Computed values

According to r²SCAN+rVV10, atomic Cl adsorbed on amorphous SiO2 with 2.1 OSiMe3 and 2.1 OH per nm² (coverage 0.69 per nm²) (remark: distant slab atoms move, so it may depend on the cell's size; one small patch, and a learned potential made the glass; the surface is metastable, as it has a lower form; at best metastable, as a reacted form is lower in r2SCAN+rVV10) has a slab deformation energy of 0.26 eV, an interaction energy of the deformed adsorbate and surface of -0.84 eV, an E_ads,nl (nonlocal dispersion part of the adsorption energy) of -0.12 eV, a ΔZPE of adsorption of 0.02 eV and a highest harmonic ν̃ of the adsorbate of 134 cm⁻¹.
According to DD-PBE0 on HSE06 geometries, a native germanium interstitial (Ge(i)) in zinc-blende Si0.5Ge0.5 (F-43m) (an ordered alloy, charge +1, spin 1/2, about Cs symmetry, nucleus: Si with 2 Si at 2.44 Å and 4 Ge at 2.47 to 2.62 Å, part of the defect and with the most spin) (remark: this charge is never the stable one; the isotropic part lacks core polarization) has a ²⁹Si isotropic hf coupling (A_xx + A_yy + A_zz)/3 of -89.7 MHz and a ²⁹Si anisotropic HFCC A_aniso (A∥ = A_iso + 2A_aniso) of -32.7 MHz.
According to B2GP-PLYP-D3(BJ)//ωB97X-D3(BJ), gaseous OsI4 (name: osmium tetraiodide) (remark: not checked against measurements; spin-contaminated; probably a little low, as the bonds to iodine come out too short) has an E(neutral) − E(anion) with both at the neutral equilibrium geometry of 2.39 eV.
According to RPBE//rev-vdW-DF2, the reaction MoF5(g) + 5/8 Si2Cl6(g) + 15/8 H2(g) → Mo(s) + 5/4 SiF4(g) + 15/4 HCl(g) (remark: this method missed its lab check, putting depositions too far uphill) has an electronic energy of reaction of -2.61 eV, a reaction free energy at 200 °C with each gas at 1 bar of -3.39 eV, a reaction free energy at 300 °C with each gas at 1 bar of -3.56 eV and a reaction free energy at 400 °C with each gas at 1 bar of -3.72 eV.
At the optB88-vdW//rev-vdW-DF2 level, CH2* → CH* + H* on the Ni/Si-terminated NiSi(010) surface (lattice parameters b < a < c) (remark: not checked against measurements) shows a reaction energy for separately adsorbed reactants and products of 0.22 eV.
According to r²SCAN on HSE06 geometries, a pair made of a carbon-on-silicon antisite defect and a hydrogen interstitial defect (C(Si)–H(i)) in 4H-SiC (P63mc) (4H polytype, charge 0, spin 1/2, on the hexagonal site of Si, about Cs symmetry, nucleus: C with 4 Si at 1.88 to 1.89 Å, 4.35 Å from the atom with the most spin, mean of 2 alike) has a net spin within the atom's Voronoi cell of 0.018 electrons.
At the CCSD(T)//ωB97X-D3(BJ) level, LaCl2⁻ formation by electron attachment to gas-phase LaHCl2 with loss of a neutral hydrogen atom (remark: not checked against measurements) shows an E_th (thermochemical, 0 K) of 1.45 eV.
According to r²SCAN, an O atom (bonded to 2 In and 1 Ga; 2.99 Å from the defect) at an O vacancy (charge +2; the missing O was bonded to 1 In, 1 Ga and 1 Zn; nearest metals In at 2.4 Å, Zn at 2.5 Å, Ga at 3.0 Å, Ga at 3.4 Å and Zn at 3.8 Å) in low-density amorphous InGaZnO4 (4.75 g/cm³) (remark: such values missed their lab check; a learned potential made the glass; includes a lasting rearrangement of the glass) has a NQCC C_Q for ¹⁷O of 4.94 MHz and a η_Q of 0.83.
At the LDA level, cation-codoped polar orthorhombic ZrO2 containing Y (6.25% of cation sites) and Nb (6.25% of cation sites) (film orientation (001), biaxial strain -2%, alloy model: one Zr28Y2Nb2O64 SQS, domain state: single, tensor axes: 1 = long axis, 3 = P direction from the fluorite reference) (remark: not checked against measurements) shows an elastic constant C11 of 450 GPa, an elastic constant C22 of 393 GPa, an elastic constant C33 of 400 GPa, an elastic constant C23 of 152 GPa, an elastic constant C13 of 152 GPa and an elastic constant C12 of 209 GPa.
At the rev-vdW-DF2 level, the splitting of Al(CH3)ClI* into AlClI* and CH3* on the Al3Ta(110) surface with aluminum as the outermost layer (remark: this method puts whole depositions too far uphill) shows a reaction energy for separately adsorbed reactants and products of 0.57 eV.
According to r²SCAN+rVV10//rev-vdW-DF2, the reaction Ru(EtCp)(dmpd)* → Ru(cyclo[C(CHCH3)CHCHCHCH])(dmpd)* + H* on Ru(0001) precovered with 1.3 dmpd per nm² (1.59 nm² cell, dmpd: 2,4-dimethylpentadienyl) (remark: the same calculation in rev-vdW-DF2 missed its lab check on clean surfaces' barriers) has an intrinsic activation energy of the surface step, from the adsorbed reactant of 0.50 eV.
At the r²SCAN level, titanium on the zirconium site (Ti(Zr)) in tetragonal ZrO2 (remark: this charge state isn't settled) shows a minimum Ti–O interatomic distance in charge state -2 of 2.15 Å and an off-centre displacement of the Ti atom at charge -2 of 0.01 Å.
According to r²SCAN+rVV10, tetragonal (P4mm) PbTiO3(001) sandwiched between short-circuited Pt(001) electrodes (17 cation planes thick, ending in TiO2, fcc Pt strained to fit the film, abrupt single-domain model, with Hf in place of all the outermost cations at its top interface, polarized away from the top interface, at the interface that the polarization points away from) (remark: not checked against measurements) has an areal number density of film O to electrode Pt contacts of 13.3 per nm², a shortest O(film)–Pt(electrode) distance of 2.09 Å, a mean interfacial bond length between film O and electrode Pt of 2.09 Å, an areal number density of film Hf to electrode Pt contacts of 26.6 per nm², a shortest Hf(film)–Pt(electrode) distance of 3.26 Å and a mean interfacial bond length between film Hf and electrode Pt of 3.26 Å.
According to HSE06, oxygen vacancy in TiN(111)/a-HfO2/TiN(111) stack with 5.2 extra O atoms per nm² (3-fold Hf-coordinated site in a-HfO2, 7.3 Å from the electrode's outermost plane at interface 1, 8.6×10¹³ cm⁻²) (remark: one site in one model; includes a wider rearrangement of the stack; includes a false magnetism of the electrode; far spins add noise; not checked against measurements) has a ΔE_f at the gate-electrode Fermi level, O2 molecules as reference of 4.98 eV, an oxygen scavenging energy of this site, with the O ending as an interstitial in the electrode interior (negative = favorable) of 5.97 eV, a scavenging energy for moving this site's O into an existing N vacancy in the electrode (negative = favourable) of 0.57 eV and an energy to move O from this site to the nearer interface (negative if favorable) of -0.57 eV.
At the HSE06 on r²SCAN geometries level, an In atom (with a share of the trapped electrons; neighbours O at 2.07, 2.17, 2.21 and 2.23 Å; nearest metal Zn at 3.04 Å; 1.83 Å from the defect) at an O vacancy holding one H (charge -1; as H on metal; the missing O was bonded to 1 Ga and 2 Zn; nearest metals In at 1.6 Å, In at 1.8 Å, Zn at 1.9 Å, Zn at 3.5 Å and In at 3.6 Å) in amorphous 5:1:3 indium-gallium-zinc oxide (remark: such values missed their lab check, which had only other elements; a learned potential made the glass; it may ionize in a larger cell; metals trap two of the electrons, and in HSE06 such forms are almost never as stable as charge +1) shows an indium-115 quadrupolar coupling C_Q of -315 MHz and a η_Q of 0.41.
At the ωB97M-V//PBE0-D3(BJ) level, gaseous [WI5]2 (remark: a ground state's spin is unsure) shows a multiplicity (2S + 1) of the ground state of 3.